Calculated properties

[r2SCAN] orthorhombic Hf0.5Zr0.5O2 between W(001) electrodes, Zr atom (bonded to 6 O at 2.07 to 2.40 Å; 3.1 Å into the orthorhombic Hf0.5Zr0.5O2 from the electrode's outer plane that the polarization points away from) in a stack (remark: one small model of the interface): Bader partial charge q of zirconium (ground state) = 2.50 e, electron gain on the core-hole atom in bands within about 1 eV of the Fermi level = 0.73
[r²SCAN+rVV10] amorphous Al2O3 film surface with an areal OH density of 7.2/nm², reaction O-H* + HBpin → O-B(pin)* + H2 (HBpin = pinacolborane), in-plane cell area 1.11 nm² (remark: one patch of a glass that a learned potential made; other bonds change too; the slab has a lower form): Bader partial charge on the reacting B atom in the transition-state structure = 2.33 e
[HSE06 on r²SCAN+rVV10 geometries] layered hexagonal Al0.75Sc0.25N (layers constrained to be planar) doped with 18.8% Ca on the cation sublattice and charge-compensated by 6.25% vacancies on the N sublattice, cell and ions relaxed to zero stress, single Al27Sc12Ca9N45 SQS cell (remark: not checked against measurements): highest occupied level relative to that of the wurtzite phase, aligned at the anions = 0.25 eV, conduction-band offset relative to the wurtzite phase, aligned at the anions = -0.15 eV
[scalar-relativistic r²SCAN] isolated neutral Ba–Ta atom pair, lowest electronic state identified: energy of the highest occupied orbital at an internuclear distance of 0.9 Å = -3.77 eV, energy of the highest occupied orbital at an internuclear distance of 1 Å = -3.63 eV, energy of the highest occupied orbital at an internuclear distance of 1.1 Å = -3.60 eV, energy of the highest occupied orbital at an internuclear distance of 1.2 Å = -4.13 eV, energy of the highest occupied orbital at an internuclear distance of 1.3 Å = -4.03 eV, energy of the highest occupied orbital at an internuclear distance of 1.4 Å = -3.60 eV
[r²SCAN+rVV10//rev-vdW-DF2] the reaction Al(CH3)* + H* → Al* + CH4* on Mo(321) (remark: this method puts whole depositions too far uphill): reaction energy for separately adsorbed reactants and products = 0.54 eV
[r2SCAN] molybdenum disilicide [I4/mmm, no. 139], freestanding 1.17-nm-thick (001)-oriented thin film, 9-atomic-layer slab, both surfaces Si-terminated, unrelaxed spacing of 1.29 Å to the subsurface Mo layer, ordered O adlayer (9.7 atoms/nm²) on the top surface, T = 300 K, transport along [010] (remark: not checked against measurements; partly reconstructed from the ideal cut): width-normalised ballistic conductance for a chemical potential shift of -0.2 eV = 4.80 G₀/nm, width-normalised ballistic conductance for a chemical potential shift of -0.1 eV = 3.56 G₀/nm, width-normalised ballistic conductance for a chemical potential shift of +0.1 eV = 4.66 G₀/nm, width-normalised ballistic conductance for a chemical potential shift of +0.2 eV = 5.48 G₀/nm
[r2SCAN] In-Zn-O in the amorphous phase (In:Zn at. ratio 1:1), O atom (neighbours Zn at 1.94 Å (which has 4 O), Zn at 1.97 Å (4 O), In at 2.13 Å (6 O); 2.43 Å from the defect) at an O vacancy (charge +2; the missing O was bonded to 4 In; nearest metals In at 2.1 Å, In at 2.3 Å, In at 2.3 Å, In at 2.6 Å and Zn at 3.0 Å) (remark: such values missed their lab check; a learned potential made the glass): C_Q(¹⁷O) = 3.78 MHz, ηQ = 0.72
[ωB97M-V//r²SCAN+rVV10 with a CCSD(T) cluster correction] α-cristobalite SiO2(101) with 4.9 Q3 silanols (single Si-OH) per nm², reaction O-GaEt2* + H2O → O-GaEt(OH)* + C2H6 (co-reactant's ligand exchange; following O-H* + GaEt3 → O-GaEt2* + C2H6; the grafted Ga is bonded to one O and one OH of the surface), in-plane supercell area 1.63 nm² (remark: r2SCAN+rVV10 missed its lab check on barriers): activation barrier relative to the adsorbed state = 1.41 eV, ΔETS with reactants at infinite separation as reference = 0.56 eV, activation energy of the reverse reaction starting from the adsorbed products = 1.36 eV
[HSE06] SiO2 on Si(001) under 1.5% biaxial tension, O atom (bonded to 3 Si at 1.75 to 1.92 Å; 2.6 Å from the defect's centre; 1.6 Å into the Si from the interface) at interstitial H (charge +1; 0.4 Å into the amorphous SiO2 from the interface) in a stack (remark: one small model of the interface; includes a wider rearrangement of the stack): q_O (IAO, ground state) = -0.80 e
[RPBE on rescaled rev-vdW-DF2 geometries] one bromine atom incorporated in MnP-type RhSi at the silicon lattice site 1.4 Å below the (011) surface terminated by silicon, shortest axis b, longest axis c (remark: the same calculation in rev-vdW-DF2 missed its lab check on pure metals; metastable, as the impurity lies over 1 eV lower away from the site; reference state: a whole plane shifted sideways, so it may depend on the slab's size): solute segregation energy (zero at the corresponding site 4.2 Å deep, negative where this site is more stable) = -0.20 eV
[HSE06-D3(BJ)//r²SCAN+rVV10] Si(110) surface with each topmost Si atom bonded to one H atom, etch step (*Si)(*SiH)2SiH + H2O(g) → (*Si)(*SiH)2Si(OH) + H2(g) (H2O replacing H), A_cell = 1.25 nm² (remark: its k-points omit Γ, so the gap may be too wide): computed Eg of the thin slab before reaction, surface states included = 2.51 eV, energy of the highest occupied state of the initial slab, referenced to vacuum = -5.54 eV, vacuum-referenced lowest unoccupied eigenvalue of the slab prior to the step = -3.03 eV, computed band gap of the thin slab at the transition state, including surface states = 2.47 eV, computed Eg (thin slab with surface states, after the step, any gaseous product desorbed) = 2.51 eV, highest occupied energy level of the slab relative to vacuum after the reaction step and removal of any gaseous product = -5.63 eV
[r2SCAN] amorphous 1:2:1 indium-gallium-zinc oxide, In atom (neighbours O at 2.11, 2.11, 2.13 and 2.17 Å; H at 1.88 Å; nearest metal Ga at 3.06 Å; 1.88 Å from the defect) at an O vacancy holding one H (charge +1; as H on metal; the missing O was bonded to 2 In and 1 Ga; nearest metals In at 2.0 Å, In at 2.1 Å, Ga at 3.0 Å, In at 3.3 Å and Zn at 3.3 Å) (remark: not checked against measurements; a learned potential made the glass; without the cell's charged background, about 0.2 eV higher per unit of positive charge; with the core hole its sign may differ): initial-state ΔBE(In 1s) vs. the In mean in the defect-free film = 0.26 eV, initial-state chemical shift of the In 1s XPS binding energy from the same atom's defect-free value = 0.43 eV